First-principles data

formula, case, method, Bader partial charge of palladium [e], site-projected moment of Pd (Hirshfeld scheme) [μB], net spin moment [μB], minimum Pd–C distance [angstrom]
one Pd atom on free-standing graphene with a divacancy whose 4 rim atoms are each terminated by one H, where it lands, r²SCAN+rVV10, 0.16, 0.00, 0, 2.11